Within r²SCAN+rVV10//rev-vdW-DF2, the dissociation of adsorbed RuO2 into adsorbed RuO and O on C-precovered Ru(0001) (3.9 C atoms per nm²) (1.02 nm² surface supercell) (remark: the same calculation in rev-vdW-DF2 missed its lab check on clean surfaces' barriers; the search may have missed a lower arrangement of the layer) is found to have a transition-state energy relative to the adsorbed reactant of 0.40 eV.

CH3CH2I(ads) → C2H5(ads) + I(ads) on the Mo(110) surface was studied in optB88-vdW//rev-vdW-DF2 (remark: the same calculation in rev-vdW-DF2 missed its lab check), where its transition-state energy relative to the adsorbed reactant equals 0.26 eV and its energy of the activated complex relative to the reactant in the gas phase equals -1.15 eV.